Calculated properties

Pd3AgHg2 [Cmmm] by DFT-r2SCAN -> volume-specific absorption cross-section σ_abs/V of a small sphere in H₂O (400–700 nm) 23 μm²/μm³, volume-specific absorption cross-section σ_abs/V of a small sphere in H₂O (700–1350 nm) 5.8 μm²/μm³
Ba3YBi2O9 [No. 164] by DFT-r2SCAN -> volume-specific absorption cross-section σ_abs/V of a small sphere in H₂O (400–700 nm) 7.3 μm²/μm³, volume-specific absorption cross-section σ_abs/V of a small sphere in H₂O (700–1350 nm) 2.5 μm²/μm³
WNiPt6 [No. 139] by DFT-r2SCAN -> volume-specific absorption cross-section σ_abs/V of a small sphere in H₂O (400–700 nm) 10 μm²/μm³, volume-specific absorption cross-section σ_abs/V of a small sphere in H₂O (700–1350 nm) 2.7 μm²/μm³
HfZr2Ni [No. 63] by DFT-r2SCAN -> volume-specific absorption cross-section σ_abs/V of a small sphere in H₂O (400–700 nm) 14 μm²/μm³, volume-specific absorption cross-section σ_abs/V of a small sphere in H₂O (700–1350 nm) 3.7 μm²/μm³
Ca3Zn2Al7 [R-3m] by DFT-r2SCAN -> volume-specific absorption cross-section σ_abs/V of a small sphere in H₂O (400–700 nm) 13 μm²/μm³, volume-specific absorption cross-section σ_abs/V of a small sphere in H₂O (700–1350 nm) 3.7 μm²/μm³
SrMg11Pt [C2/m] by DFT-r2SCAN -> volume-specific absorption cross-section σ_abs/V of a small sphere in H₂O (400–700 nm) 15 μm²/μm³, volume-specific absorption cross-section σ_abs/V of a small sphere in H₂O (700–1350 nm) 2.8 μm²/μm³
Hf2PdPt3 [No. 26] by DFT-r2SCAN -> volume-specific absorption cross-section σ_abs/V of a small sphere in H₂O (400–700 nm) 12 μm²/μm³, volume-specific absorption cross-section σ_abs/V of a small sphere in H₂O (700–1350 nm) 3.6 μm²/μm³
Yb2O2Se (ytterbium oxyselenide) [No. 164] by DFT-r2SCAN -> volume-specific absorption cross-section σ_abs/V of a small sphere in H₂O (400–700 nm) 3.5 μm²/μm³, volume-specific absorption cross-section σ_abs/V of a small sphere in H₂O (700–1350 nm) 12 μm²/μm³
CaMg8Cu4 [No. 139] by DFT-r2SCAN -> volume-specific absorption cross-section σ_abs/V of a small sphere in H₂O (400–700 nm) 20 μm²/μm³, volume-specific absorption cross-section σ_abs/V of a small sphere in H₂O (700–1350 nm) 2.0 μm²/μm³
YPd9Sn2 [No. 123] by DFT-r2SCAN -> volume-specific absorption cross-section σ_abs/V of a small sphere in H₂O (400–700 nm) 14 μm²/μm³, volume-specific absorption cross-section σ_abs/V of a small sphere in H₂O (700–1350 nm) 3.5 μm²/μm³
LaMoN3 [No. 99] by DFT-r2SCAN -> volume-specific absorption cross-section σ_abs/V of a small sphere in H₂O (400–700 nm) 6.1 μm²/μm³, volume-specific absorption cross-section σ_abs/V of a small sphere in H₂O (700–1350 nm) 3.2 μm²/μm³
Ba2Ge2Bi [No. 65] by r2SCAN+rVV10 -> volume-specific absorption cross-section σ_abs/V of a small sphere in H₂O (400–700 nm) 13 μm²/μm³, volume-specific absorption cross-section σ_abs/V of a small sphere in H₂O (700–1350 nm) 7.8 μm²/μm³